Computed values

crystal	symmetry	case	observed	method	remark	result
SrRuTeO<sub>6</sub>	P312	-2.4% uniaxial deformation along [0001]	-	HSEsol	-	maximum local spin moment 1.561 μ_B
R-phase bismuth ferrite	-	biaxially strained by -2% in the (0001) plane	unstrained BiFeO3 (perovskite, R3c): ordered moment 3.7 μB (for Fe, neutron diffraction)	DFT (r2SCAN)	-	maximum local spin moment 3.862 μ_B; E<sub>strained</sub> − E<sub>unstrained</sub> 10.18 meV per atom; mean in-plane normal stress in the tension-positive convention -6.773 GPa
CaFeOS	P21	-	-	TASK	-	maximum local spin moment 3.526 μ_B
cesium hexafluoroosmate(V)	R-3	-	-	r²SCANh	-	maximum local spin moment 1.709 μ_B
triclinic Ca₂LaRuO₆	P1̄	using the Ba₂LaRuO₆ cell parameters	-	DFT (LDA)	-	maximum local spin moment 1.948 μ_B
α-oxygen	-	P = 6 GPa	-	HSE06+D3	-	maximum local spin moment 0.831 μ_B
Rh<sub>5</sub>Co	P4/mmm	-	-	DFT (r2SCAN)	doubtful: a reported test of magnetic order or of stability may not show what is said of it	maximum local spin moment 2.195 μ_B
Zn<sub>5</sub>NiO<sub>6</sub>	C2/m	[100], [010] shear strain component = +1.5%	-	r²SCAN+rVV10	-	maximum local spin moment 1.657 μ_B; E<sub>strained</sub> − E<sub>unstrained</sub> 0.553 meV per atom; shear stress 1.239 GPa